Task: estimate the a mean-field microkinetic model on optB88-vdW//rev-vdW-DF2 (worse than guessing on published processes) result for thermal ALD of Ir on Ir(111) from Ir(acac)3, then chd (doses: 10 Pa for 2 s then 100 Pa for 10 s, with 5 s purges, acac: acetylacetonate, chd: 1,3-cyclohexadiene) (remark: this model missed its lab check; the model has no sink for the precursor's carbon, so any that stays limits growth; no growth of Ir, with solid C favoured; that may be false, as this functional puts deposition too far uphill).
Answer: net Ir growth per cycle (100 °C) 0.022 atoms/nm², net Ir growth per cycle (200 °C) 0.00 atoms/nm², net Ir growth per cycle (300 °C) 0.00 atoms/nm² and net Ir growth per cycle (400 °C) 0.00 atoms/nm²